CH2C(O)CHCC* on ScSi(010) (Sc/Si termination, cell with c < a < b) was studied in optB88-vdW//rev-vdW-DF2 (remark: the same calculation in rev-vdW-DF2 missed its lab check), where its formation energy (gas-phase references: CH4, H2O, H2) equals 4.77 eV.
Within r2SCAN+rVV10//rev-vdW-DF2, surface-bound cyclo-CH(SiI2)CHCHCHCH on Si-terminated, (210)-oriented TiSi (unit cell with b < c < a) (remark: the same calculation in rev-vdW-DF2 missed its lab check; some starts fell apart, so it may be short-lived) is found to have a formation energy relative to HI(g), SiH4(g), CH4(g) and H2(g) of 2.74 eV.
Within optB88-vdW//rev-vdW-DF2, Co(CH3C(O)CHC(CH2)O)(acac) adsorbed on Al/Co-terminated CoAl(110) (acac: acetylacetonate) (remark: the same calculation in rev-vdW-DF2 missed its lab check; the program warned about an electronic state) is found to have an E_f (vs. Co(s), CH4(g), H2O(g), H2(g)) of 8.29 eV.
Within r2SCAN+rVV10//rev-vdW-DF2, HCO adsorbed on Rh(111) precovered with 6.0 Cl per nm² (1.01 nm² cell) (remark: the same calculation in rev-vdW-DF2 missed its lab check on clean surfaces; the slab's lower magnetic state isn't used) is found to have a formation energy (gas-phase references: CH4, H2O, H2) of 1.59 eV.
carbon adatom on CO-precovered molybdenum (110) (7.1 × 10¹⁴ CO per cm²) (1.12 nm² cell) was studied in optB88-vdW//rev-vdW-DF2 (remark: the same calculation in rev-vdW-DF2 missed its lab check on clean surfaces; the layer rearranges into a higher form than its reference, and a lower one may exist), where its E_f (vs. CH4(g), H2(g)) equals 1.10 eV and its ΔE_ads relative to the clean surface (positive = weaker adsorption) equals 0.18 eV.
Within rev-vdW-DF2, c-C(CH2CH3)CH(O)CHCHCHCH/Ru(10-11) (remark: this method missed its lab check) is found to have a formation energy (gas-phase references: CH4, H2O, H2) of 5.24 eV.
AlH(CH3CH(CH3)O) adsorbed at the Al-terminated (110) face of Al3Ti was studied in RPBE//rev-vdW-DF2 (remark: the same calculation in rev-vdW-DF2 missed its lab check), where its E_f (vs. Al(s), CH4(g), H2O(g), H2(g)) equals 1.26 eV.
Within RPBE//rev-vdW-DF2, SiH3 adsorbed on Ir(111) (remark: the same calculation in rev-vdW-DF2 missed its lab check; some starts fell apart, so it may be short-lived) is found to have an E_f (vs. SiH4(g), H2(g)) of -0.63 eV.
Within rev-vdW-DF2, Ni(CH2CHCH2) on Ni-terminated delta-Ni2Si(100) (axes b < a < c) (remark: this method missed its lab check) is found to have a formation energy relative to Ni(s), CH4(g) and H2(g) of 1.98 eV.
SiI2N(C(CH3)(NCH3))(CH3) adsorbed on Si-terminated IrSi(011) (axes b < a < c) was studied in RPBE//rev-vdW-DF2 (remark: the same calculation in rev-vdW-DF2 missed its lab check; some starts fell apart, so it may be short-lived), where its formation energy relative to CH4(g), NH3(g), SiH4(g), HI(g) and H2(g) equals 2.60 eV.
Within DD-PBE0, the O-site N dopant in low-density a-InGaZnO4 (4.75 g/cc) (at an O site originally bonded to Ga at 1.82 Å, In at 2.07 Å, In at 2.17 Å, Fermi level at the conduction band minimum, against ½N2 and ½O2) (remark: a learned potential made the glass; not checked against measurements, and a related check on crystals missed; a single hole may be bound too weakly; one site in one model) is found to have a ΔEf (charge 0) of 4.69 eV.
Within optB88-vdW//rev-vdW-DF2, C2H5 adsorbed on TiN(100) exposing both N and Ti atoms (remark: the same calculation in rev-vdW-DF2 missed its lab check) is found to have an E_f (vs. CH4(g), H2(g)) of 1.14 eV.
Within hybrid DFT (HSE06), V_Ge near the interface of Si0.5Ge0.5 grown pseudomorphically on Si(001) (7.8 Å into the Si0.5Ge0.5 from interface 1, at a site bonded to 2 Ge + 2 Si, Fermi level at the VBM of Si0.5Ge0.5, against Ge) (remark: one site in one model; a nearby site is lower; a lower state of another sort isn't counted; not checked against measurements) is found to have a ΔEf, charge state 0 of 3.23 eV and a ΔEf, charge state -1 of 3.57 eV.
Within DD-PBE0, interstitial O in a non-crystalline In-Ga-Zn mixed oxide (In:Ga:Zn = 1:3:6 by moles of metal) (at a site where it rests at charge 0 as a peroxide ion, with O bonded to Ga at 1.92 Å, Zn at 2.23 Å, and O bonded to Ga at 1.92 Å, Ga at 1.94 Å, Fermi level at the conduction band minimum, against ½O2) (remark: a learned potential made the glass; not checked against measurements, and a related check on crystals missed; one site in one model) is found to have a ΔEf (charge 0) of 1.12 eV and a ΔEf (charge -2) of -2.28 eV.
Within optB88-vdW//rev-vdW-DF2, CH3NCN adsorbate on CoSi2(111), Si-terminated (remark: the same calculation in rev-vdW-DF2 missed its lab check) is found to have a formation energy (gas-phase references: CH4, NH3, H2) of 3.07 eV.
Within rev-vdW-DF2, BN adsorbed on Al-terminated Al3Ta(110) (remark: this method missed its lab check) is found to have a formation energy (gas-phase references: BH3, NH3, H2) of -0.92 eV.
SiH2CH3 adsorbed on W(110) was studied in r2SCAN+rVV10//rev-vdW-DF2 (remark: the same calculation in rev-vdW-DF2 missed its lab check), where its formation energy (gas-phase references: CH4, SiH4, H2) equals -2.58 eV.
interstitial hydrogen in amorphous In2O3 (mean over 3 sites with 3 In around the site, Fermi level at the conduction band minimum, against ½H2) was studied in hybrid DFT (HSE06) (remark: a learned potential made the glass; not checked against measurements), where its formation energy of the defect with charge -1 (non-hydride configurations excluded at charge -1) equals 1.59 eV.
Within hybrid DFT (HSE06), a Si vacancy near the interface of HfO2/SiO2 on Si0.75Ge0.25(001) strained to Si (7.3 Å into the Si0.75Ge0.25 from interface 1, the upper (001) face of Si0.75Ge0.25 against SiO2, at a site bonded to 2 Ge + 2 Si, Fermi level at the VBM of Si0.75Ge0.25, against Si) (remark: one site in one model; not checked against measurements) is found to have a ΔEf, charge state +2 of 3.83 eV.
Within hybrid DFT (HSE06), a self-trapped hole center in the peroxide configuration (q = +2) in amorphous In-Ga-Zn oxide (1:1:4 cation ratio) (on atoms within a few Å of an O site at the top of the valence band, originally bonded to Zn at 1.86 Å, Zn at 1.89 Å, In at 1.97 Å, Fermi level at the conduction band minimum, against the perfect film) (remark: a learned potential made the glass; not checked against measurements, and a related check on crystals missed; one site in one model) is found to have a ΔEf (charge +2) of 4.06 eV.
Within r2SCAN+rVV10//rev-vdW-DF2, BF adsorbed on Pt(111) (remark: the same calculation in rev-vdW-DF2 missed its lab check) is found to have a formation energy (gas-phase references: BH3, HF, H2) of -3.77 eV.
interstitial F in amorphous In-Ga oxide (In:Ga = 1:1) (at a site where it rests at charge -1 as a fluoride ion, with F bonded to In at 2.21 Å, In at 2.32 Å, In at 2.39 Å, Fermi level at the conduction band minimum, against ½F2) was studied in hybrid DFT (HSE06) (remark: a learned potential made the glass; not checked against measurements; one site in one model), where its ΔEf (charge -1) equals -3.06 eV.
CuO(iPr-amd) adsorbed on Cu(111) (iPr-amd: N,N'-diisopropylacetamidinate) was studied in optB88-vdW//rev-vdW-DF2 (remark: the same calculation in rev-vdW-DF2 missed its lab check), where its E_f [Cu(s)/CH4(g)/NH3(g)/H2O(g)/H2(g) references] equals 6.46 eV.
an interstitial O2 molecule in amorphous In-Zn oxide (In:Zn = 1:3) (at a site beside a void where it rests at charge 0 as a triplet O2 molecule, with O bonded to no metal, and O bonded to Zn at 2.30 Å, Fermi level at the conduction band minimum, against O2 gas) was studied in HISS (remark: a learned potential made the glass; not checked against measurements, and a related check on crystals missed; without dispersion; one site in one model), where its ΔEf (charge 0) equals 1.36 eV, its ΔEf (charge -1) equals 0.35 eV and its ΔEf (charge -2) equals -0.50 eV.